First-principles data

initially bare Mo(110), then modified (added Cl: 7.2 per nm²), recoil ejection of MoCl from the surface, kick along the outward normal to the group MoCl as a whole with ligands that it shared with its neighbours, which has 10 Mo-Mo, 1 Mo-Cl and 2 Cl-Mo bonds to the surface and whose Mo lies 1.90 Å below the highest atom, 0.84 nm² cell at 0 K, one trajectory after a recoil of 10.42 eV by r2SCAN molecular dynamics → upward displacement of the MoCl after 14.59 fs 0.56 Å, upward displacement of the MoCl after 30 fs 1.08 Å, upward displacement of the MoCl after 44.56 fs 1.50 Å, upward displacement of the MoCl after 67.12 fs 2.07 Å, upward displacement of the MoCl after 88.94 fs 2.55 Å, upward displacement of the MoCl after 115.12 fs 3.03 Å